DFT results

At the rev-vdW-DF2 level, SiClI$_2$* dissociation to SiClI* + I* on the Ti$_5$Si$_3$(0001) surface exposing both Si and Ti (remark: the program warned about an electronic state) shows a Si-I distance in the transition state (breaking bond) of 4.02 Å, a magnitude of the transition state's imaginary frequency (rigid slab) of 21 cm-1, a net Bader charge on the adsorbate in the transition state of -1.36 e and a zero-point correction to the forward barrier of -0.01 eV.
At the rev-vdW-DF2 level, the reaction cyclo[C(CH$_3$)(SiI$_2$)CHCHCHCH]* → cyclo[C(CH$_3$)(SiI)CHCHCHCH]* + I* on Si-terminated HfSi(210) (axes b < c < a) shows a Si-I distance in the transition state (breaking bond) of 3.12 Å, a magnitude of the transition state's imaginary frequency (rigid slab) of 49 cm-1, a net Bader charge on the adsorbate in the transition state of -0.90 e and a zero-point correction to the forward barrier of 0.03 eV.